{"compound": "N(CH3)2 adsorbed on the mixed aluminum/rhodium-terminated (110) face of RhAl already covered with 4.0 chlorine atoms per square nanometer", "system": "lateral cell area: 1.01 nm²", "method": "rev-vdW-DF2", "remark": "the layer rearranges into a higher form than its reference, and a lower one may exist", "shortest interfacial N–Al bond, adsorbate N to surface Al [Å]": 1.93, "shortest interfacial N–Rh bond, adsorbate N to surface Rh [Å]": 2.31, "longest C-H bond length in the adsorbate [Å]": 1.12, "intra-adsorbate C–N bond length [Å]": 1.47}